Calculated properties

AgNiFeF6 (P-31c)
functional: r²SCAN+U
largest spin moment within a sphere: 4.08 μB

Y2NiAuGa4 (Amm2)
functional: DFT-r2SCAN
absorption of a small sphere in water (400 to 700 nm): 13 μm²/μm³
absorption of a small sphere in water (700 to 1350 nm): 4.2 μm²/μm³

NiPd4Al5 (P4/mmm)
functional: DFT-r2SCAN
bulk modulus: 173 GPa

Cs2TaSeBr5 (I4mm)
functional: r²SCAN+rVV10
electron density of states mass: 2.4 m_e
effective density of conduction states at 300 K: 9.1e+19 per cm³
distance to the next conduction band: 0.59 eV
hole mass: 1.6 m_e
hole density of states mass: 3.8 m_e
effective density of valence states at 300 K: 1.9e+20 per cm³

BiMnO(AsO4) (P-1)
functional: r²SCAN+U
elastic constant (C44): 38.3 GPa
elastic constant (C55): 35.6 GPa
elastic constant (C66): 33.8 GPa
elastic constant (C14): 3.9 GPa
elastic constant (C15): 9.1 GPa
elastic constant (C16): -5.1 GPa

BaIrZn3 (Imma)
functional: DFT-r2SCAN
mean Bader basin volume (Ba): 27.7 Å³
mean Bader basin volume (Ir): 26.9 Å³
mean Bader basin volume (Zn): 19.3 Å³

La4Ti3O12 (P-1)
functional: DFT-r2SCAN
energy above hull: 101 meV/atom
cohesive energy: 6.92 eV/atom
density: 5.41 g/cm³

CsRhCdH6 (P312)
functional: DFT-r2SCAN
hole mass (in the ab plane): 0.80 m_e
hole mass (along c): 2.9 m_e

MnPd8As2 (Cm)
functional: DFT-r2SCAN
plasma frequency: 2.77 eV
rms Fermi velocity: 3.42 ×10⁵ m/s
resistivity times mean free path: 23.4 ×10⁻¹⁶ Ω m²
lowest plasma frequency: 2.50 eV
highest plasma frequency: 3.03 eV
resistivity times mean free path along best axis: 20.4 ×10⁻¹⁶ Ω m²

Nb2Co4P3 (P-62m)
functional: DFT-r2SCAN
mean Bader basin volume (Nb): 12.7 Å³
mean Bader basin volume (Co): 10.4 Å³
mean Bader basin volume (P): 13.8 Å³

Ba2CmO4 (Pbam)
functional: r²SCAN shifted to the HSE06 gap
refractive index at long wavelengths: 2.10
electronic permittivity: 4.39
refractive index at 589 nm: 2.08
birefringence at long wavelengths: 0.170
birefringence at 589 nm: 0.525
onset of direct absorption at 1 per μm: 1.89 eV

Ca3Pd3Tl2Pb (Amm2)
functional: DFT-r2SCAN
electrons per atom (filled shells, Pd 4d): 9.5
band centre from the Fermi level (filled shells, Pd 4d): -2.88 eV
electrons per atom (filled shells, Tl 6s): 1.6
band centre from the Fermi level (filled shells, Tl 6s): -6.68 eV
electrons per atom (filled shells, Tl 6p): 2.4
band centre from the Fermi level (filled shells, Tl 6p): -2.13 eV

Zr2NiZn6 (P-3m1)
functional: DFT-r2SCAN
formation energy: -0.28 eV/atom

potassium hexabromorhenate(IV) (K2ReBr6) (C2/m)
functional: r²SCAN+rVV10 shifted to the HSE06 gap
onset of direct absorption at 1 per μm: 3.02 eV
calculated onset above band gap: 0.37 eV
onset of direct absorption at 10 per μm: 3.08 eV
direct absorption at 589 nm: 0.00 per μm
efficiency of an ideal solar cell 0.5 μm thick by direct absorption: 3.3 %

ZnGaON (P3m1)
functional: DFT-r2SCAN
elastic constant (C11): 267 GPa
elastic constant (C12): 133 GPa
elastic constant (C13): 97.0 GPa
elastic constant (C33): 234 GPa
elastic constant (C44): 59.0 GPa
elastic constant (C14): -1.1 GPa

Sr3Cu3Ga (C2/m)
functional: DFT-r2SCAN
resistivity times mean free path along worst axis: 50.8 ×10⁻¹⁶ Ω m²

C20H18F4N2NiO6 (P-1)
functional: r²SCAN+rVV10
site moments (N): 0.04 μB
site moments (Ni): 1.66 μB

Mo4GaGeC2 (P-6m2)
functional: DFT-r2SCAN
field gradient Vzz (Ga): -12.8 ×10²¹ V/m²
field gradient's asymmetry (Ga): 0.00
quadrupole coupling size (Ga): 53.1 MHz
highest NQR line (Ga): 26.5 MHz
field gradient Vzz (Ge): -14.6 ×10²¹ V/m²
field gradient's asymmetry (Ge): 0.00

Ba4RhNBr2 (P2/m)
functional: r²SCAN+rVV10
mean electron effective mass: 0.55 m_e

BaSrPuO6 (P312)
functional: r²SCAN shifted to the HSE06 gap
refractive index at long wavelengths: 2.02
electronic permittivity: 4.09
refractive index at 589 nm: 2.13
birefringence at long wavelengths: 0.080
birefringence at 589 nm: 0.076
onset of direct absorption at 1 per μm: 2.47 eV

Y3Ni2In3 (P-62m)
functional: DFT-r2SCAN
wavelength (dip in reflectance): 390 nm
reflectance (dip in reflectance): 45 %

VPd2Au2 (I4/mmm)
functional: DFT-r2SCAN
interband ε2 (0.5 eV): 120
interband ε2 (0.75 eV): 59
interband ε2 (1 eV): 39
interband ε2 (1.25 eV): 32
interband ε2 (1.5 eV): 27
interband ε2 (2 eV): 22

Mg8Ni2Pd (C2/m)
functional: DFT-r2SCAN
elastic constant (C11): 93.1 GPa
elastic constant (C12): 36.3 GPa
elastic constant (C13): 39.0 GPa
elastic constant (C22): 97.3 GPa
elastic constant (C23): 48.3 GPa
elastic constant (C33): 123 GPa

LaMg2Ag4 (I4/mmm)
functional: DFT-r2SCAN
states at the Fermi level: 0.55 per eV per atom